When MgBeSi₂As₄ (I-4) is calculated with MACE-MPA-0 (machine-learned potential), the lowest optical phonon at the zone centre (negative if imaginary) is 92.66 cm⁻¹. When Co₂PtPd (P4/mmm) is calculated with r2SCAN, the lowest optical phonon at the zone centre (negative if imaginary) is 57.65 cm⁻¹.